First-principles data

Q: What does scalar-relativistic r2SCAN give for a neutral Pd atom interacting with a second neutral Pd atom in vacuum (lowest-energy state found, separate α and β spatial orbitals)?
A: The ⟨S**2⟩ at r = 0.35 Å is 6.03, the ⟨S**2⟩ at r = 0.4 Å is 6.02, the ⟨S**2⟩ at r = 0.45 Å is 12.03, the ⟨S**2⟩ at r = 0.5 Å is 6.03, the ⟨S**2⟩ at r = 0.6 Å is 0.42 and the ⟨S**2⟩ at r = 0.7 Å is 0.00.